Simulation summary

r²SCAN on HSE06 geometries predicts that Y on Hf's site in monoclinic HfO2 (space group P21/c) (charge +1, spin 1, about C1 symmetry, nucleus: Y with 7 O at 2.17 to 2.36 Å, part of the defect, 2.36 Å from the atom with the most spin) (remark: a lower, rearranged state exists) has a Voronoi atomic spin population ρ of -0.003 electrons.
PBE0-D3(BJ)/SMD//B3LYP-D4 predicts that Ge-H bond cleavage in Ge(SiH₃)F₂-H (a cluster model of SiGe) by F⁻ in aqueous solution (explicit solvation by 3 further H2O, 1 mol dm⁻³ etchant, by an associative mechanism) (remark: this method missed its lab check; no saddle was found, so a constrained structure stands in for it; in ωB97M-V/SMD it lies below a neighboring minimum, so is no barrier from that side) has a Gibbs energy of activation Δ‡G for TS1 measured from the isolated reactants (formation of the Ge-F bond, 25 °C) of 32.8 kJ mol⁻¹.